Simulation summary

Q: What does ωB97X-D3(BJ) give for the reactant complex of the gas-phase abstraction Rh(EtCp)(CO)2 + CH3 → Rh(cyclo[C(CH2CH2)CHCHCHCH])(CO)2 + CH4 (doublet)?
A: The C–H distance (bond broken in the reaction) is 1.10 Å, the Mayer bond index of the C-H bond that the reaction cleaves is 0.97, the C–H separation for the bond created by the reaction is 2.89 Å and the carbon-hydrogen bond order from Mayer analysis for the bond that the reaction forms is 0.02.

Q: What does LAK on r2SCAN+rVV10 geometries give for γ-InSe (R3m) doped with P on 3.12% of the Se sites (5.3×10²⁰ cm⁻³) (bulk layered crystal, periodic neutral dopants, site beside 3 In (lower half of its layer, along z), undoped r2SCAN+rVV10 lattice, site symmetry 3m, no SOC) (remark: not checked against measurements; another form is close in energy, and other methods may prefer it)?
A: The penetration of the Fermi level into the valence band of the impurity-free host with as many holes in a uniform negative background is 0.309 eV.